Zn2MgLaGe2 (#164); r2SCAN; electrons per atom (filled shells, Ge 4s): 1.6; band centre from the Fermi level (filled shells, Ge 4s): -8.92 eV; electrons per atom (filled shells, Ge 4p): 3.7; band centre from the Fermi level (filled shells, Ge 4p): -3.08 eV
HfLi2N2 (#164); r2SCAN; electrons per atom (filled shells, Hf 5d): 2.1; band centre from the valence band top (filled shells, Hf 5d): -3.09 eV; electrons per atom (filled shells, N 2p): 4.5; band centre from the valence band top (filled shells, N 2p): -2.37 eV
Ba3Zn3Ga (C2/m); r2SCAN; electrons per atom (filled shells, Ga 4p): 3.5; band centre from the Fermi level (filled shells, Ga 4p): -1.74 eV
C16H16CoN2O4 (#2); r2SCAN+rVV10; electrons per atom (filled shells, N 2p): 3.4; band centre from the valence band top (filled shells, N 2p): -5.39 eV; electrons per atom (filled shells, H 1s): 0.7; band centre from the valence band top (filled shells, H 1s): -6.33 eV; electrons per atom (filled shells, Co 3d): 7.2; band centre from the valence band top (filled shells, Co 3d): -1.86 eV
Na2Tl (C2221); r2SCAN; electrons per atom (filled shells, Tl 6s): 1.6; band centre from the Fermi level (filled shells, Tl 6s): -6.23 eV; electrons per atom (filled shells, Tl 6p): 2.4; band centre from the Fermi level (filled shells, Tl 6p): -1.43 eV
Ac2O2Te (#139); r2SCAN; electrons per atom (filled shells, Te 5s): 1.6; band centre from the valence band top (filled shells, Te 5s): -9.66 eV; electrons per atom (filled shells, Te 5p): 4.5; band centre from the valence band top (filled shells, Te 5p): -1.19 eV
Pt2Eu3 (#148); r2SCAN; electrons per atom (filled shells, Eu 5d): 1.5; band centre from the Fermi level (filled shells, Eu 5d): -2.45 eV; electrons per atom (filled shells, Eu 4f): 6.8; band centre from the Fermi level (filled shells, Eu 4f): -0.31 eV; electrons per atom (filled shells, Pt 5d): 9.0; band centre from the Fermi level (filled shells, Pt 5d): -3.05 eV
InAuCuPd (#216); r2SCAN; electrons per atom (filled shells, Pd 4d): 9.4; band centre from the Fermi level (filled shells, Pd 4d): -3.06 eV; electrons per atom (filled shells, Cu 3d): 9.8; band centre from the Fermi level (filled shells, Cu 3d): -2.90 eV; electrons per atom (filled shells, Au 5d): 9.7; band centre from the Fermi level (filled shells, Au 5d): -4.74 eV
Sc2Gd2Si2C (#139); r2SCAN; electrons per atom (filled shells, C 2p): 3.4; band centre from the Fermi level (filled shells, C 2p): -2.52 eV
SnLa2Cl2 (#164); r2SCAN+rVV10; electrons per atom (filled shells, La 5d): 1.7; band centre from the valence band top (filled shells, La 5d): -2.55 eV; electrons per atom (filled shells, La 4f): 0.2; band centre from the valence band top (filled shells, La 4f): -1.68 eV; electrons per atom (filled shells, Sn 5s): 1.4; band centre from the valence band top (filled shells, Sn 5s): -6.23 eV
Cs3LaNb2O8 (P-3m1); r2SCAN; electrons per atom (filled shells, Cs 5p): 5.9; band centre from the valence band top (filled shells, Cs 5p): -6.34 eV; electrons per atom (filled shells, La 5d): 1.1; band centre from the valence band top (filled shells, La 5d): -2.03 eV; electrons per atom (filled shells, La 4f): 0.2; band centre from the valence band top (filled shells, La 4f): -1.14 eV
AuLa3O6 (#10); r2SCAN; electrons per atom (filled shells, La 5d): 1.2; band centre from the valence band top (filled shells, La 5d): -2.27 eV; electrons per atom (filled shells, La 4f): 0.2; band centre from the valence band top (filled shells, La 4f): -1.34 eV; electrons per atom (filled shells, Au 5d): 8.7; band centre from the valence band top (filled shells, Au 5d): -3.95 eV
Sn2NpRbBr8 (#10); r2SCAN+U; electrons per atom (filled shells, Rb 4p): 6.0; band centre from the valence band top (filled shells, Rb 4p): -10.21 eV; electrons per atom (filled shells, Np 6d): 1.7; electrons per atom (filled shells, Np 5f): 4.2; band centre from the valence band top (filled shells, Np 5f): -0.50 eV; electrons per atom (filled shells, Sn 5s): 2.0
MgAgYF6 (#102); r2SCAN; electrons per atom (filled shells, Ag 4d): 9.9; band centre from the valence band top (filled shells, Ag 4d): -0.79 eV; electrons per atom (filled shells, Y 4d): 1.0; band centre from the valence band top (filled shells, Y 4d): -4.64 eV; electrons per atom (filled shells, F 2p): 5.7; band centre from the valence band top (filled shells, F 2p): -4.04 eV
TaNb4Si3 (I4/mcm); r2SCAN; electrons per atom (filled shells, Ta 5d): 4.1; band centre from the Fermi level (filled shells, Ta 5d): -2.53 eV; electrons per atom (filled shells, Nb 4d): 4.3; band centre from the Fermi level (filled shells, Nb 4d): -2.40 eV; electrons per atom (filled shells, Si 3p): 2.8; band centre from the Fermi level (filled shells, Si 3p): -3.67 eV
Sn2Rh3Mg2 (#160); r2SCAN; electrons per atom (filled shells, Rh 4d): 8.7; band centre from the Fermi level (filled shells, Rh 4d): -2.29 eV; electrons per atom (filled shells, Sn 5s): 1.4; band centre from the Fermi level (filled shells, Sn 5s): -7.97 eV; electrons per atom (filled shells, Sn 5p): 3.0; band centre from the Fermi level (filled shells, Sn 5p): -3.35 eV
Ni4B2S6O25 (#147); r2SCAN+U; electrons per atom (filled shells, O 2p): 4.9; band centre from the valence band top (filled shells, O 2p): -3.39 eV
HfRhSi2 (Pnma); r2SCAN; electrons per atom (filled shells, Hf 5d): 3.2; band centre from the Fermi level (filled shells, Hf 5d): -3.54 eV; electrons per atom (filled shells, Rh 4d): 8.4; band centre from the Fermi level (filled shells, Rh 4d): -4.17 eV; electrons per atom (filled shells, Si 3p): 2.8; band centre from the Fermi level (filled shells, Si 3p): -5.01 eV
Ti3MoRh2 (P4/mmm); r2SCAN; electrons per atom (filled shells, Ti 3d): 2.8; band centre from the Fermi level (filled shells, Ti 3d): -2.28 eV; electrons per atom (filled shells, Mo 4d): 5.5; band centre from the Fermi level (filled shells, Mo 4d): -1.92 eV; electrons per atom (filled shells, Rh 4d): 8.3; band centre from the Fermi level (filled shells, Rh 4d): -3.42 eV
MnSb3 (#204); r2SCAN+rVV10; electrons per atom (filled shells, Mn 3d): 5.6; band centre from the Fermi level (filled shells, Mn 3d): -3.44 eV; electrons per atom (filled shells, Sb 5s): 1.8; band centre from the Fermi level (filled shells, Sb 5s): -9.57 eV; electrons per atom (filled shells, Sb 5p): 3.4; band centre from the Fermi level (filled shells, Sb 5p): -3.20 eV
C20H26N4 (#2); r2SCAN+rVV10; electrons per atom (filled shells, C 2p): 2.9; band centre from the valence band top (filled shells, C 2p): -4.27 eV; electrons per atom (filled shells, H 1s): 0.7; band centre from the valence band top (filled shells, H 1s): -4.81 eV; electrons per atom (filled shells, N 2p): 3.2; band centre from the valence band top (filled shells, N 2p): -3.96 eV
InAuLaCa (#216); r2SCAN; electrons per atom (filled shells, La 5d): 2.4; band centre from the Fermi level (filled shells, La 5d): -2.05 eV; electrons per atom (filled shells, La 4f): 0.1; band centre from the Fermi level (filled shells, La 4f): -1.47 eV; electrons per atom (filled shells, Au 5d): 9.7; band centre from the Fermi level (filled shells, Au 5d): -4.34 eV
C18H24Br4I2S8 (#12); r2SCAN+rVV10; electrons per atom (filled shells, C 2p): 3.2; electrons per atom (filled shells, H 1s): 0.7; band centre from the valence band top (filled shells, H 1s): -5.26 eV; electrons per atom (filled shells, S 3p): 3.8; electrons per atom (filled shells, I 5p): 4.9; band centre from the valence band top (filled shells, I 5p): -2.10 eV
LaMgAgAu (F-43m); r2SCAN; electrons per atom (filled shells, Au 5d): 9.6; band centre from the Fermi level (filled shells, Au 5d): -4.66 eV
Al4Fe5Nb (#123); r2SCAN; electrons per atom (filled shells, Nb 4d): 4.3; band centre from the Fermi level (filled shells, Nb 4d): -2.77 eV; electrons per atom (filled shells, Fe 3d): 6.9; band centre from the Fermi level (filled shells, Fe 3d): -2.29 eV; electrons per atom (filled shells, Al 3p): 2.4; band centre from the Fermi level (filled shells, Al 3p): -4.03 eV
GaPd2La5 (#140); r2SCAN; electrons per atom (filled shells, Ga 4s): 1.2; band centre from the Fermi level (filled shells, Ga 4s): -5.84 eV; electrons per atom (filled shells, Ga 4p): 2.2; band centre from the Fermi level (filled shells, Ga 4p): -1.21 eV
PdCa (#62); r2SCAN; electrons per atom (filled shells, Pd 4d): 9.7; band centre from the Fermi level (filled shells, Pd 4d): -2.51 eV
C7H13Cl2N3OPt (#2); r2SCAN+rVV10; electrons per atom (filled shells, N 2p): 3.8; band centre from the valence band top (filled shells, N 2p): -6.00 eV; electrons per atom (filled shells, H 1s): 0.5; band centre from the valence band top (filled shells, H 1s): -6.11 eV; electrons per atom (filled shells, Pt 5d): 8.5; band centre from the valence band top (filled shells, Pt 5d): -1.41 eV
anti-Th3P4-type Pr4As3; r2SCAN+rVV10; electrons per atom (filled shells, Pr 5d): 2.2; electrons per atom (filled shells, As 4s): 1.5; band centre from the Fermi level (filled shells, As 4s): -10.82 eV; electrons per atom (filled shells, As 4p): 3.7; band centre from the Fermi level (filled shells, As 4p): -2.88 eV
Cs4GeO4 (#2); r2SCAN; electrons per atom (filled shells, O 2p): 5.2; band centre from the valence band top (filled shells, O 2p): -1.05 eV
NaAgBiBr5 (C2/c); r2SCAN+rVV10; electrons per atom (filled shells, Ag 4d): 9.9; band centre from the valence band top (filled shells, Ag 4d): -1.88 eV; electrons per atom (filled shells, Bi 6s): 2.0; band centre from the valence band top (filled shells, Bi 6s): -9.70 eV; electrons per atom (filled shells, Bi 6p): 2.0; electrons per atom (filled shells, Br 4p): 5.5
LaRhGe (P21/c); r2SCAN; electrons per atom (filled shells, Ge 4s): 1.4; band centre from the Fermi level (filled shells, Ge 4s): -8.82 eV; electrons per atom (filled shells, Ge 4p): 2.7; band centre from the Fermi level (filled shells, Ge 4p): -2.86 eV